Compound, Space group, Case, Theory, Static refractive index in the independent-particle approximation, Independent-particle birefringence Δn in the long-wavelength limit
Mn3Ge5Br16, Cm, "gap: HSE06, wavelength: 589, thickness: 500", "r2SCAN with independent particles and HSE06's gap, at long wavelengths", 2.11, 0.050